ZB gallium(III) arsenide, titanium dopant on a gallium site, charge -1, spin 1, about Td symmetry, nucleus: As with 3 Ga at 2.42 to 2.43 Å and 1 Ti at 2.54 Å, 2.54 Å from the atom with the most spin, mean of 4 alike by HSE06 hybrid DFT → arsenic-75 quadrupolar coupling constant CQ -124 MHz, ηQ 0.00, spin-up minus spin-down electron count in the atom's Voronoi cell 0.014 electrons, s contribution to the site's PAW-sphere spin magnetisation -0.004 electrons, PAW-sphere p spin population of the atom -0.020 electrons, d contribution to the site's PAW-sphere spin magnetisation 0.007 electrons